Simulation summary

Hf$_4$InC$_2$As (P-6m2), neutral interstitial In (In$_{i}$), 32-atom cell, chemical potentials of the pure elements / r²SCAN / formation energy: 2.13 eV
Zr$_2$S (P6$_3$/mmc), neutral Kr interstitial defect (Kr$_{i}$), supercell of 24 atoms, under sulfur-rich conditions / mBEEF (remark: doubtful: it includes the strain energy of another functional's geometry) / formation energy: 8.08 eV
NbTi$_5$C$_6$ (P2/m), neutral Nb-on-Ti antisite (Nb$_{Ti}$) (site 2 of 3), 24-atom cell, chemical potentials of the pure elements / MACE-MPA-0 (machine-learned potential) / formation energy: 0.52 eV
Bi$_2$Sb$_4$S$_2$Te$_7$ (P3m1), neutral Sb-on-S antisite (Sb$_{S}$) (6-fold site), 45-atom cell, chemical potentials of the pure elements / rVV10 / formation energy: 1.73 eV
Lu$_5$Ge$_3$C (P6$_3$/mcm), neutral C monovacancy (V$_{C}$), 36-atom cell, chemical potentials of the pure elements / GGA-PBEsol / formation energy: -0.53 eV
WMoRu$_4$Ir$_2$ (Amm2), neutral Mo monovacancy (V$_{Mo}$), 32-atom cell, chemical potentials of the pure elements / HSE (remark: doubtful: it includes the strain energy of another functional's geometry) / formation energy: 4.93 eV
Ba$_3$YNb$_2$O$_9$ (P-3m1), neutral Ba monovacancy (V$_{Ba}$) (site 1 of 2), 30-atom cell, chemical potentials of the pure elements / PET-OMAD-S (machine-learned potential) / formation energy: 3.45 eV
Sc$_4$Ir$_2$In (R-3m), neutral Sc monovacancy (V$_{Sc}$) (10-fold site), 49-atom cell, chemical potentials of the pure elements / r2SCAN+SOC / formation energy: 2.20 eV
Ir$_3$PtNi$_4$Si$_8$ (Pm), neutral Ni monovacancy (V$_{Ni}$) (site 2 of 4), 32-atom cell, chemical potentials of the pure elements / HSE (remark: doubtful: it includes the strain energy of another functional's geometry) / formation energy: 2.71 eV
V2Se3 (C2/m), neutral Se vacancy (site 1 of 3), 30-atom cell, V-rich / PET-OMat-S (machine-learned potential) (remark: doubtful: it includes the strain energy of another functional's geometry) / formation energy: 2.02 eV
In$_8$P$_7$Sb (R3m), neutral In monovacancy (V$_{In}$) (site 1 of 8), 48-atom cell, chemical potentials of the pure elements / GGA-PBEsol (remark: doubtful) / formation energy: 4.03 eV
SrCd$_2$Ge$_2$ (I4/mmm), neutral Cd-on-Ge antisite (Cd$_{Ge}$), 25-atom cell, chemical potentials of the pure elements / HSE (remark: doubtful: it includes the strain energy of another functional's geometry) / formation energy: -0.19 eV